Computed values

| compound | symmetry | method | t_max (frontier d bands) [eV] | frontier d-level spread [eV] | frontier d-electron bandwidth W [eV] | dimension of the network formed by the dominant hoppings tij |
|---|---|---|---|---|---|---|
| rhombohedral CaNbSe₃ | #148 | DFT-r2SCAN | 0.210 | 0.08 | 1.21 | 2 |
| orthorhombic MoOBr₂ | #71 | DFT-r2SCAN | 0.659 | 4.12 | 6.39 | 2 |
| orthorhombic VO₂ | #60 | DFT-r2SCAN | 0.333 | 0.45 | 2.24 | 3 |
| 2H-NbSe₂ | - | DFT-r2SCAN | 0.863 | 2.26 | 5.55 | 2 |
| perovskite SrVO₃ | - | DFT-r2SCAN | 0.264 | 0.00 | 2.48 | 3 |
| monoclinic CaMoO₃ | #11 | DFT-r2SCAN | 1.647 | 0.41 | 3.69 | 0.00 |